First-principles data

B1 hafnium nitride, uniaxial strain ∥ [111]: +1.6%, transverse dimensions constant by PBEsol -> resistivity from phonons at 300 K (in the basal plane) 12.04 μΩ cm, resistivity from phonons at 300 K (along c) 11.89 μΩ cm, electron-phonon coupling constant λ 0.742, electrons' mean free path at 300 K 5.684 nm; vs observed: unstrained HfN (cubic, Fm-3m): resistivity 33 μΩ cm (298 K)
SrPd2SiAs (I4mm) by r²SCAN -> resistivity from phonons at 300 K (in the basal plane) 41.58 μΩ cm, resistivity from phonons at 300 K (along c) 15.71 μΩ cm, electron-phonon coupling constant λ 0.501, electrons' mean free path at 300 K 5.689 nm